When t-phase ZrO₂ (space group P42/nmc) with 12.5 cation% Y and 6.25 cation% W (zero pressure, one Zr₂₆Y₄W₂O₆₄ SQS) is calculated with HSE06 (remark: not checked against measurements; the tetragonal cell is distorted, and is tetragonal only on average), the smallest of the three pseudocubic lattice parameters is 5.100 Å, the intermediate pseudocubic lattice parameter is 5.126 Å and the largest pseudocubic lattice parameter is 5.242 Å.
When non-polar orthorhombic (Pbcn) HfO2 with Zr on 25% of the cation sites, with the dopants filling adjacent cation planes in turn, normal to the polar phase's b axis (stress-free, Hf24Zr8O64 cell) is calculated with r2SCAN+rVV10, the smallest of the three pseudocubic lattice parameters is 4.924 Å, the intermediate pseudocubic lattice parameter is 5.206 Å and the largest pseudocubic lattice parameter is 5.708 Å.
We ran HSE06 on t-phase HfO₂ (space group P42/nmc) with 6.25 cation% Gd and 6.25 cation% Ta (zero pressure, one Hf₂₈Gd₂Ta₂O₆₄ SQS) (remark: not checked against measurements; the tetragonal cell is distorted, and is tetragonal only on average) and found that its smallest of the three pseudocubic lattice parameters is 5.083 Å, its intermediate pseudocubic lattice parameter is 5.101 Å and its largest pseudocubic lattice parameter is 5.228 Å.
When t-HfO₂:Mn (P42/nmc) with 6.25% Mn on the cation sublattice and 3.12% charge-compensating V_O on the O sublattice (zero pressure, one Hf₃₀Mn₂O₆₂ SQS) is calculated with HSE06 (remark: not checked against measurements; the tetragonal cell is distorted, and is tetragonal only on average), the smallest of the three pseudocubic lattice parameters is 5.082 Å, the intermediate pseudocubic lattice parameter is 5.095 Å and the largest pseudocubic lattice parameter is 5.138 Å.
When t-Hf₀.₅Zr₀.₅O₂:Ca (P42/nmc) with 6.25% Ca on the cation sublattice and 3.12% charge-compensating V_O on the O sublattice (epitaxial constraint: polar phase (111), biaxial strain +2%, orientation of lowest energy for this phase, 1 SQS, Hf₁₅Zr₁₅Ca₂O₆₂) is calculated with PBEsol (remark: not checked against measurements; the tetragonal cell is distorted, and is tetragonal only on average), the smallest of the three pseudocubic lattice parameters is 5.111 Å, the intermediate pseudocubic lattice parameter is 5.112 Å and the largest pseudocubic lattice parameter is 5.205 Å.
When HfO₂ + 3.12 at.% Mg (cation basis), orthorhombic Pbca, antipolar, with 1.56% of O sites empty to balance the dopant charge (epitaxial constraint: polar phase (001), biaxial strain +3%, orientation of lowest energy for this phase, 1 SQS, Hf₃₁MgO₆₃) is calculated with r2SCAN+rVV10 (remark: not checked against measurements), the smallest of the three pseudocubic lattice parameters is 4.879 Å, the intermediate pseudocubic lattice parameter is 5.166 Å and the largest pseudocubic lattice parameter is 5.379 Å.
We ran PBEsol on tetragonal (P42/nmc) Hf0.5Zr0.5O2 with Gd on 6.25% of the cation sites and compensating vacancies on 1.56% of the O sites (clamped to the polar phase's (001) plane at -2% biaxial strain, in its own lowest orientation, one quasi-random Hf15Zr15Gd2O63 cell) (remark: not checked against measurements) and found that its smallest of the three pseudocubic lattice parameters is 4.951 Å, its intermediate pseudocubic lattice parameter is 5.154 Å and its largest pseudocubic lattice parameter is 5.186 Å.
When antipolar orthorhombic (Pbca) ZrO₂ doped with 6.25 cat.% Si (zero pressure, one Zr₃₀Si₂O₆₄ SQS) is calculated with LDA (remark: not checked against measurements), the smallest of the three pseudocubic lattice parameters is 4.970 Å, the intermediate pseudocubic lattice parameter is 5.024 Å and the largest pseudocubic lattice parameter is 5.170 Å.
When ferroelectric orthorhombic (Pca2_1) HfO₂ with 1.56% uncompensated oxygen vacancies (per O site) (coherent with the polar phase's (111) plane at 0% biaxial strain, in its own energetically preferred orientation, Hf₃₂O₆₃ simulation cell) is calculated with r2SCAN (remark: not checked against measurements), the smallest of the three pseudocubic lattice parameters is 5.030 Å, the intermediate pseudocubic lattice parameter is 5.052 Å and the largest pseudocubic lattice parameter is 5.242 Å.
When the P21/c monoclinic phase of HfO₂ with Tm dopants at 12.5% of cation sites and charge-neutralizing O vacancies at 3.12% of sites (zero pressure, one Hf₂₈Tm₄O₆₂ SQS) is calculated with HSE06 (remark: not checked against measurements), the smallest of the three pseudocubic lattice parameters is 5.169 Å, the intermediate pseudocubic lattice parameter is 5.194 Å and the largest pseudocubic lattice parameter is 5.324 Å.
When monoclinic (P21/c) HfO2 with uncompensated vacancies on 3.12% of the O sites (stress-free, Hf32O62 cell) is calculated with PBEsol (remark: not checked against measurements), the smallest of the three pseudocubic lattice parameters is 5.091 Å, the intermediate pseudocubic lattice parameter is 5.175 Å and the largest pseudocubic lattice parameter is 5.260 Å.
When antipolar orthorhombic (Pbca) HfO2 with Y on 6.25% of the cation sites, Sc on 6.25% of the cation sites and compensating vacancies on 3.12% of the O sites (stress-free, one quasi-random Hf28Y2Sc2O62 cell) is calculated with r2SCAN+rVV10 (remark: not checked against measurements), the smallest of the three pseudocubic lattice parameters is 5.022 Å, the intermediate pseudocubic lattice parameter is 5.092 Å and the largest pseudocubic lattice parameter is 5.222 Å.
When ZrO₂ + 3.12 at.% Ba (cation basis), orthorhombic Pbca, antipolar, with 1.56% of O sites empty to balance the dopant charge (epitaxial constraint: polar phase (111), biaxial strain +2%, orientation of lowest energy for this phase, 1 SQS, Zr₃₁BaO₆₃) is calculated with LDA (remark: not checked against measurements), the smallest of the three pseudocubic lattice parameters is 5.052 Å, the intermediate pseudocubic lattice parameter is 5.100 Å and the largest pseudocubic lattice parameter is 5.274 Å.
We ran PBEsol on t-phase Hf₀.₅Zr₀.₅O₂ (space group P42/nmc) with 12.5 cation% Ga and 12.5 cation% Nb (zero pressure, one Hf₁₂Zr₁₂Ga₄Nb₄O₆₄ SQS) (remark: not checked against measurements; the tetragonal cell is distorted, and is tetragonal only on average) and found that its smallest of the three pseudocubic lattice parameters is 5.015 Å, its intermediate pseudocubic lattice parameter is 5.028 Å and its largest pseudocubic lattice parameter is 5.253 Å.
We ran r2SCAN+rVV10 on monoclinic ZrO₂, space group P21/c, with Y on 3.12% and Nb on 3.12% of cation sites (zero pressure, one Zr₃₀YNbO₆₄ SQS) (remark: not checked against measurements) and found that its smallest of the three pseudocubic lattice parameters is 5.130 Å, its intermediate pseudocubic lattice parameter is 5.236 Å and its largest pseudocubic lattice parameter is 5.288 Å.
We ran LDA on Hf₀.₅Zr₀.₅O₂ + 6.25 at.% Al (cation basis), orthorhombic Pbca, antipolar, with 1.56% of O sites empty to balance the dopant charge (epitaxial constraint: polar phase (111), biaxial strain +2%, orientation of lowest energy for this phase, 1 SQS, Hf₁₅Zr₁₅Al₂O₆₃) (remark: not checked against measurements) and found that its smallest of the three pseudocubic lattice parameters is 4.995 Å, its intermediate pseudocubic lattice parameter is 5.043 Å and its largest pseudocubic lattice parameter is 5.206 Å.
We ran PBEsol on t-phase Hf₀.₅Zr₀.₅O₂ (space group P42/nmc) with 3.12 cation% Lu and 3.12 cation% Ta (zero pressure, one Hf₁₅Zr₁₅LuTaO₆₄ SQS) (remark: not checked against measurements) and found that its smallest of the three pseudocubic lattice parameters is 5.057 Å, its intermediate pseudocubic lattice parameter is 5.061 Å and its largest pseudocubic lattice parameter is 5.177 Å.
We ran r2SCAN+rVV10 on monoclinic ZrO₂, space group P21/c, with Ce substituted on 6.25% of the cation sublattice (epitaxial constraint: polar phase (111), biaxial strain -3%, orientation of lowest energy for this phase, 1 SQS, Zr₃₀Ce₂O₆₄) (remark: not checked against measurements) and found that its smallest of the three pseudocubic lattice parameters is 5.127 Å, its intermediate pseudocubic lattice parameter is 5.148 Å and its largest pseudocubic lattice parameter is 5.267 Å.
We ran PBEsol on tetragonal (P42/nmc) ZrO2 with Si on 6.25% of the cation sites (clamped to the polar phase's (001) plane at -1% biaxial strain, in its own lowest orientation, one quasi-random Zr30Si2O64 cell) (remark: not checked against measurements; the tetragonal cell is distorted, and is tetragonal only on average) and found that its smallest of the three pseudocubic lattice parameters is 4.988 Å, its intermediate pseudocubic lattice parameter is 5.073 Å and its largest pseudocubic lattice parameter is 5.237 Å.
We ran HSE06 on ZrO₂ in the tetragonal P42/nmc phase with 6.25% tin substitution on the cation sublattice (zero pressure, one Zr₃₀Sn₂O₆₄ SQS) (remark: not checked against measurements) and found that its smallest of the three pseudocubic lattice parameters is 5.077 Å, its intermediate pseudocubic lattice parameter is 5.077 Å and its largest pseudocubic lattice parameter is 5.223 Å.
When polar orthorhombic ZrO₂ (space group 29) with cation-site Sr at 3.12% and compensating O vacancies on 1.56% of the O sublattice (epitaxial constraint: polar phase (001), biaxial strain +1%, orientation of lowest energy for this phase, 1 SQS, Zr₃₁SrO₆₃) is calculated with r2SCAN (remark: not checked against measurements), the smallest of the three pseudocubic lattice parameters is 5.057 Å, the intermediate pseudocubic lattice parameter is 5.128 Å and the largest pseudocubic lattice parameter is 5.350 Å.
We ran r2SCAN on tetragonal (P42/nmc) HfO2 with In on 12.5% of the cation sites and Ta on 12.5% of the cation sites (stress-free, one quasi-random Hf24In4Ta4O64 cell) (remark: not checked against measurements; the tetragonal cell is distorted, and is tetragonal only on average) and found that its smallest of the three pseudocubic lattice parameters is 5.066 Å, its intermediate pseudocubic lattice parameter is 5.074 Å and its largest pseudocubic lattice parameter is 5.275 Å.
When vacancy-compensated antipolar Pbca-HfO₂ (6.25 cation% Gd, 3.12 cation% Ce, 1.56% of O sites vacant) (zero pressure, one Hf₂₉Gd₂CeO₆₃ SQS) is calculated with r2SCAN (remark: not checked against measurements), the smallest of the three pseudocubic lattice parameters is 5.051 Å, the intermediate pseudocubic lattice parameter is 5.117 Å and the largest pseudocubic lattice parameter is 5.255 Å.
When t-phase ZrO₂ (space group P42/nmc) with 3.12 cation% In and 3.12 cation% Nb (zero pressure, one Zr₃₀InNbO₆₄ SQS) is calculated with PBEsol (remark: not checked against measurements), the smallest of the three pseudocubic lattice parameters is 5.070 Å, the intermediate pseudocubic lattice parameter is 5.070 Å and the largest pseudocubic lattice parameter is 5.190 Å.
When t-Hf₀.₅Zr₀.₅O₂:Sm (P42/nmc) with 18.8% Sm on the cation sublattice and 4.69% charge-compensating V_O on the O sublattice (zero pressure, one Hf₁₃Zr₁₃Sm₆O₆₁ SQS) is calculated with PBEsol (remark: not checked against measurements; the tetragonal cell is distorted, and is tetragonal only on average; nearer to cubic than to tetragonal), the smallest of the three pseudocubic lattice parameters is 5.146 Å, the intermediate pseudocubic lattice parameter is 5.148 Å and the largest pseudocubic lattice parameter is 5.150 Å.
We ran r2SCAN on non-polar orthorhombic (Pbcn) HfO2 with N on 3.12% of the anion sites and compensating vacancies on 1.56% of the O sites (stress-free, Hf32O61N2 cell) (remark: not checked against measurements) and found that its smallest of the three pseudocubic lattice parameters is 4.917 Å, its intermediate pseudocubic lattice parameter is 5.228 Å and its largest pseudocubic lattice parameter is 5.731 Å.
When t-HfO₂ (space group P42/nmc) with 50% Zr placed in adjacent cation planes in turn, the planes perpendicular to c of the polar phase (Hf₁₆Zr₁₆O₆₄ supercell, zero stress) is calculated with HSE06, the smallest of the three pseudocubic lattice parameters is 5.066 Å, the intermediate pseudocubic lattice parameter is 5.066 Å and the largest pseudocubic lattice parameter is 5.194 Å.
When t-Hf₀.₅Zr₀.₅O₂:Pb (P42/nmc) with 3.12% Pb on the cation sublattice and 1.56% charge-compensating V_O on the O sublattice (zero pressure, one Zr₁₆Hf₁₅PbO₆₃ SQS) is calculated with LDA (remark: not checked against measurements), the smallest of the three pseudocubic lattice parameters is 5.030 Å, the intermediate pseudocubic lattice parameter is 5.032 Å and the largest pseudocubic lattice parameter is 5.119 Å.
When tetragonal (P42/nmc) HfO2 with N on 3.12% of the anion sites and compensating vacancies on 1.56% of the O sites (clamped to the polar phase's (111) plane at -2% biaxial strain, in its own lowest orientation, Hf32O61N2 cell) is calculated with LDA (remark: not checked against measurements; the tetragonal cell is distorted, and is tetragonal only on average), the smallest of the three pseudocubic lattice parameters is 5.016 Å, the intermediate pseudocubic lattice parameter is 5.020 Å and the largest pseudocubic lattice parameter is 5.111 Å.
We ran LDA on HfO₂ + 3.12 at.% Ca (cation basis), orthorhombic Pbca, antipolar, with 1.56% of O sites empty to balance the dopant charge (epitaxial constraint: polar phase (001), biaxial strain +2%, orientation of lowest energy for this phase, 1 SQS, Hf₃₁CaO₆₃) (remark: not checked against measurements) and found that its smallest of the three pseudocubic lattice parameters is 4.881 Å, its intermediate pseudocubic lattice parameter is 5.080 Å and its largest pseudocubic lattice parameter is 5.289 Å.
We ran PBEsol on vacancy-compensated antipolar Pbca-ZrO₂ (6.25 cation% Y, 3.12 cation% Ge, 1.56% of O sites vacant) (zero pressure, one Zr₂₉Y₂GeO₆₃ SQS) (remark: not checked against measurements) and found that its smallest of the three pseudocubic lattice parameters is 5.044 Å, its intermediate pseudocubic lattice parameter is 5.071 Å and its largest pseudocubic lattice parameter is 5.252 Å.
When aluminum- and fluorine-doped tetragonal HfO₂ (space group P42/nmc) with Al on 12.5% of the cation sites and F on 6.25% of the anion sites (zero pressure, one Hf₂₈Al₄O₆₀F₄ SQS) is calculated with r2SCAN+rVV10 (remark: not checked against measurements; the tetragonal cell is distorted, and is tetragonal only on average), the smallest of the three pseudocubic lattice parameters is 5.002 Å, the intermediate pseudocubic lattice parameter is 5.037 Å and the largest pseudocubic lattice parameter is 5.191 Å.